unsupported 3-cation-layer (001) slab cleaved from ferroelectric o-Hf0.5Zr0.5O2 (Pca21), c as the polar axis, Hf layers alternating with Zr layers, 26 Å² surface cell with 2 H2O added to each side and 1 H⁺ removed from the positive side and placed on the negative side
functional: HSE06 on r²SCAN+rVV10 geometries
remark: not checked against measurements
surface energy (mean of both faces, relative to the crystal and free H2O at 0 K): -0.10 J/m²
energy relative to the bulk monoclinic (P21/c) phase and free H2O at 0 K: 9.6 meV per cation
energy of the crystal that it was cut from relative to the bulk monoclinic (P21/c) phase: 67.1 meV per cation
energy change from the bare film (per cell, taking up H2O, negative if favorable): -7.460 eV

a free-standing (100) film of 6 cation layers cut from antipolar orthorhombic (Pbca) ZrO2, indexed on a 10.1 × 5.3 × 5.1 Å cell, 2×1 cell, bare
functional: LDA on r²SCAN+rVV10 geometries
remark: not checked against measurements
surface energy (mean of both faces): 1.91 J/m²
energy relative to the bulk monoclinic (P21/c) phase: 558.9 meV per cation
energy of the crystal that it was cut from relative to the bulk monoclinic (P21/c) phase: 26.4 meV per cation
magnitude of the difference between its faces' vacuum levels: 0.00 eV

free-standing HfO2 slab (parent phase: antipolar orthorhombic Pbca, orientation: (100), cation layers: 6), hkl for a 10.0 × 5.2 × 5.0 Å cell, surface substitution of 1 × (2 N for 3 O) per 26 Å² cell per side
functional: HSE06 on r²SCAN+rVV10 geometries
remark: not checked against measurements
surface energy (mean of both faces, relative to the crystal and free NH3 and H2O at 0 K): 4.72 J/m²
energy relative to the bulk monoclinic (P21/c) phase and free NH3 and H2O at 0 K: 1349.4 meV per cation
energy of the crystal that it was cut from relative to the bulk monoclinic (P21/c) phase: 57.8 meV per cation
energy change from the bare film (per 3 O replaced by 2 N, taking up NH3 and giving off H2O, negative if favorable): 4.548 eV
magnitude of the difference between its faces' vacuum levels: 0.00 eV
change in ionisation energy from the bare film (from the bulk band edge, mean of both faces): -0.32 eV